Simulation summary

Crystal  Space group  Case  Functional  Remark  Result
monoclinic In₂GaP₂As  Cm  Si_P defect (site 2 of 4), 1 out of 12  HSE06 hybrid DFT  doubtful: it includes the strain energy of another functional's geometry  ΔE_sub 2.2 eV
D022 TaAl₃  I4/mmm  Be_Al defect (site 1 of 2), 1 out of 27  r²SCAN+SOC  doubtful: it includes the strain energy of another functional's geometry  ΔE_sub 0.5 eV
orthorhombic Ag₂SnTe₃  Cmc2₁  (110) surface, t_film = 6.7 Å  DFT-LDA  doubtful: it includes the strain energy of another functional's geometry  surface energy per unit area 0.3 J/m2
monoclinic CsAuNH₃  C2/c  Cd_Au defect, 1 out of 8  HSE06 hybrid DFT  -  computed highest occupied to lowest unoccupied eigenvalue gap 0.000 eV